Calculated properties

formula  space group  system  theory  remark  defect formation energy [eV]
Mo2W2Ta3P7  P3m1, #156  neutral phosphorus vacancy (site 1 of 7), 42-atom cell, from the pure elements  PBEsol  -  3.47
Ga6PAs2Sb3  Cm, #8  neutral antimony vacancy (site 2 of 3), 36-atom cell, from the pure elements  HSE06  doubtful: it includes the strain energy of another functional's geometry  3.09
MAX-phase Ti2CGe  -  neutral carbon interstitial, 32-atom cell, from the pure elements  LAK  doubtful: it includes the strain energy of another functional's geometry  3.10
Cu11Sb3  Pm  neutral Cu vacancy (site 2 of 11), 28-atom cell, Cu-rich  vdW-DF2  doubtful: it includes the strain energy of another functional's geometry  -1.02
SnTl2HgI4  C2/m, #12  neutral helium in an interstitial position, 24-atom cell, from the pure elements  MACE-MPA-0+D3(BJ) (machine-learned potential)  -  0.32
BiCuPd6  P4/mmm, #123  neutral palladium-on-bismuth antisite defect, 32-atom cell, from the pure elements  HSE06  doubtful: it includes the strain energy of another functional's geometry  1.47
AuSr6N  C2/m, #12  neutral strontium interstitial, 32-atom cell, from the pure elements  HSE06  doubtful: it includes the strain energy of another functional's geometry  1.62
CaBi2O6  P42/mnm  neutral Bi vacancy, 36-atom cell, from the pure elements  r²SCAN  -  10.48
BeK2GeTe4  I-4, #82  neutral tellurium vacancy, 32-atom cell, from the pure elements  r²SCAN  -  1.20
TaBa2S2Se2  I4/mmm, #139  neutral sulfur-on-selenium antisite defect, 35-atom cell, from the pure elements  PBEsol  -  -0.20
SnCd3Se4  P4/mmm, #123  neutral tin-on-cadmium antisite defect (site 2 of 2), 32-atom cell, from the pure elements  r2SCAN+rVV10  doubtful: it includes the strain energy of another functional's geometry  0.49
AlGaIn2Sb4  Pm, #6  neutral indium vacancy (site 3 of 4), 32-atom cell, from the pure elements  HSE06  doubtful: it includes the strain energy of another functional's geometry  3.13